Simulation summary

crystal	symmetry	theory	unscreened plasma frequency [eV]	root mean square (RMS) electron velocity on the Fermi surface [×10⁵ m/s]	product of resistivity and mean free path [×10⁻¹⁶ Ω m²]	lowest plasma frequency ω<sub>p</sub> [eV]	highest plasma frequency ω<sub>p</sub> in any direction [eV]	best-axis ρλ [×10⁻¹⁶ Ω m²]
YInSn2	P4/mmm	r2SCAN	6.86	10.5	11.7	6.84	6.89	11.7